DFT results

## Ba3Al2S6 [C2/c, monoclinic], (11-1) facet, BaS termination above S
r2SCAN+rVV10 results
out-of-plane displacement of outer sulfur atoms (positive away from the slab centre): 0.04 angstrom
out-of-plane displacement of outer barium atoms (positive away from the slab centre): -0.63 angstrom

## ZrGe2 [Cmcm, orthorhombic], dilute Sc impurity
r2SCAN results
remark: it replaces Zr; with a chemical potential of -1.88 eV for the replaced atom
solution enthalpy referenced to the pure solute element: -1.97 eV

## Ga4SnSb2Se [I-42m, tetragonal], Ga-site vacancy, in the growth limit that most favours this defect
r2SCAN+rVV10 with HSE06 band edges results
remark: further charges may be stable
formation energy for E_F in the middle of the band gap: 1.74 eV

## NaCa2IO6 [P21/c, monoclinic], Li-on-Ca substitution
HSE06 results
remark: further charges may be stable
E(0/-) - E_VBM: 0.96 eV
E_CBM - E(0/-): 3.93 eV

## Mg2NF [I41/amd], interstitial H
DD-RSH-CAM results
E(+/-) - E_VBM: 3.46 eV
E_CBM - E(+/-): 1.42 eV

## Ca2SnO4 [Pbam, orthorhombic], O-site vacancy, 4g site at (0.23, 0.05, 0)
HSE06 results
remark: further charges may be stable
emission FWHM at 300 K for hole capture in charge state +1: 0.65 eV

## Ba3Al4O9 [P-1, triclinic], Mg-on-Al substitution, 2i, frac. coords. 0.41 0.18 0.81, growth conditions minimizing the defect's E_form
r2SCAN with HSE06 band edges results
remark: further charges may be stable
charge-state +1 formation energy (E_F at the VB maximum): 1.76 eV
charge-state 0 formation energy (E_F at the VB maximum): 1.50 eV
charge-state -1 formation energy (E_F at the VB maximum): 2.92 eV

## ScF3 [Pm-3m, cubic], interstitial H
r2SCAN with HSE06 band edges results
zero-phonon energy for hole capture at a centre of charge -1: 5.89 eV
Franck–Condon relaxation energy on hole trapping by the -1 charge state: 3.39 eV
emission maximum assuming radiative hole capture by a center of charge -1: 2.50 eV
emission FWHM at 300 K for hole capture in charge state -1: 1.12 eV

## Ag2InGaTe2Se2 [C2, monoclinic], (20-1) facet, AgGaSe2 termination above AgInTe2, from the bulk band edges
r2SCAN+rVV10 results
ionization energy: 5.54 eV

## Zn5Se4S [R3m, rhombohedral], Al-on-Zn substitution, Wyckoff position 3a (0, 0, 0.2)
r2SCAN with HSE06 band edges results
E(+/0) - E_VBM: 2.43 eV
E_CBM - E(+/0): 0.02 eV

## Ba2Mg(BO3)2 [R-3m, rhombohedral], interstitial H
r2SCAN with HSE06 band edges results
E(+/-) - E_VBM: 3.37 eV
E_CBM - E(+/-): 3.24 eV

## cubic CeO2, defect pair of a Sc-on-Ce substitution and an O-site vacancy
r2SCAN results
E(2+/+) - E_VBM: 0.02 eV

## Y6Zn23P [Fm-3m, cubic], neutral P-site vacancy, P-rich conditions
r2SCAN results
defect formation energy (no ionic relaxation): 3.60 eV

## K3MnCrO8 [R3m, rhombohedral], Pr-on-K substitution, Wyckoff position 3a (0, 0, 0)
r2SCAN with HSE06 band edges results
remark: further charges may be stable
zero-phonon energy for hole capture at a centre of charge +1: 0.51 eV
Franck–Condon relaxation energy on hole trapping by the +1 charge state: 0.64 eV
average phonon energy for hole capture in charge state +1: 57 meV
lower limit of the Huang-Rhys parameter for hole capture at q = +1: 11.2
classical barrier for nonradiative hole capture in charge state +1: 0.01 eV

## cubic SrMnO3, (211) facet, half a layer of O termination above SrMnO
r2SCAN+U results
surface energy: 1.32 J/m²

## Y3Ni2In3 [P-62m, hexagonal], (11-21) facet, In termination above Y
r2SCAN results
work function: 3.78 eV